{"formula": "Ti₄C₃N", "sg": "Pm-3m, cubic", "xc": "PBEsol", "electronic density of states near the Fermi level (within about 0.4 eV) [states/eV per atom]": 0.248}
{"formula": "HfTaC₂", "sg": "R-3m, rhombohedral", "case": "neutral Hf-on-Ta antisite (HfTa), 28-atom supercell", "xc": "LDA", "electronic density of states near the Fermi level (within about 0.4 eV) [states/eV per atom]": 0.253}